Computed values

When the (100) surface plane of α-HoSF (t_film = 7.5 Å) is calculated with PBEsol, the magnetic moment per atom is 1.33 Bohr magnetons per atom. When U2Pt2Sn in P4/mbm, No. 127 is calculated with rVV10, the magnetic moment per atom is 0.86 Bohr magnetons per atom. When the (110) surface of TaNbMoMn in P4mm (6.6 Å film) is calculated with HISS (remark: doubtful: the cells may be in different spin or electronic states, so their differences needn't come from the stated change), the magnetic moment per atom is 0.64 Bohr magnetons per atom. When the (010) surface plane of NpPt in Cmcm, No. 63 (t_film = 15.4 Å) is calculated with LDA, the magnetic moment per atom is 1.97 Bohr magnetons per atom. When MnCoPtGa in F-43m is calculated with r2SCAN, the magnetic moment per atom is 1.27 Bohr magnetons per atom. When a (100) slab of Sr2Pd2Ga (~10 Å thick, indexed on the ordered crystal's axes, outermost Sr replaced by Eu) is calculated with r2SCAN, the magnetic moment per atom is 1.41 Bohr magnetons per atom. We ran PBEsol on the (100) surface plane of perovskite GdVO3 (t_film = 8.4 Å) (remark: not the ground state) and found that its magnetic moment per atom is 1.80 Bohr magnetons per atom. When a (100) slab of Fe2Pt2Ni5 (~12 Å thick, indexed on the ordered crystal's axes, outermost Ni replaced by Co) is calculated with r2SCAN, the magnetic moment per atom is 1.41 Bohr magnetons per atom. When the (101) surface of TiAu2 in I4/mmm (15.8 Å film) is calculated with r2SCAN, the magnetic moment per atom is 0.23 Bohr magnetons per atom. When a (11-20) slab of Rh2CoAl (approx. thickness 8 Å, Pt instead of the outermost Al) is calculated with WC, the magnetic moment per atom is 0.45 Bohr magnetons per atom. When Pr2Fe2O3Se2 in I4/mmm, No. 139 is calculated with r2SCAN, the magnetic moment per atom is 1.33 Bohr magnetons per atom. When the (100) surface of Pt3Ni in I4/mmm (3.8 Å film) is calculated with HSE06 (remark: doubtful: the cells may be in different spin or electronic states, so their differences needn't come from the stated change), the magnetic moment per atom is 0.54 Bohr magnetons per atom. We ran PBEsol on the (001) surface of FeCr2S4 in C2/m (15.3 Å film) (remark: doubtful) and found that its magnetic moment per atom is 0.29 Bohr magnetons per atom. We ran HSE06 on the (11-20) surface plane of CsTmS2 in R-3m, No. 166 (t_film = 4.0 Å) and found that its magnetic moment per atom is 0.50 Bohr magnetons per atom. We ran MS-B86bl on the (0001) surface plane of Mn2Ga2Si in P-3m1, No. 164 (t_film = 14.9 Å) and found that its magnetic moment per atom is 0.97 Bohr magnetons per atom. When CsCrSe2 in R3m, No. 160 is calculated with r2SCANh, the magnetic moment per atom is 0.75 Bohr magnetons per atom. We ran PBEsol on the (010) surface plane of Ru2Co3Ni2 in Cm, No. 8 (t_film = 8.9 Å) (remark: doubtful) and found that its magnetic moment per atom is 0.66 Bohr magnetons per atom. When the (110) surface plane of CoV in Pm-3m, No. 221 (t_film = 8.1 Å) is calculated with N12, the magnetic moment per atom is 0.49 Bohr magnetons per atom. When a (11-20) slab of LiCrSe2 (~7 Å thick ({110} of the parent cubic lattice), outermost Li replaced by Na) is calculated with HSEsol, the magnetic moment per atom is 0.75 Bohr magnetons per atom. When a (110) slab of GdAl (thickness ≈ 8 Å) is calculated with LDA, the magnetic moment per atom is 3.64 Bohr magnetons per atom. We ran HSE06 on the (100) surface plane of NaLi2CrO4 in I-42m, No. 121 (t_film = 7.5 Å) and found that its magnetic moment per atom is 0.12 Bohr magnetons per atom. When a (110) slab of Ti2ZnGe3 (~8 Å thick, indexed on the ordered crystal's axes, outermost Ti replaced by Mn) is calculated with PBEsol, the magnetic moment per atom is 0.28 Bohr magnetons per atom. When the (110) surface plane of MoMn2Ga in Fm-3m, No. 225 (t_film = 8.2 Å) is calculated with optB86b-vdW (remark: doubtful), the magnetic moment per atom is 1.14 Bohr magnetons per atom. We ran PBEsol on a (111) slab of PrSn3 (approx. thickness 8 Å, In instead of the outermost Sn) and found that its magnetic moment per atom is 0.61 Bohr magnetons per atom.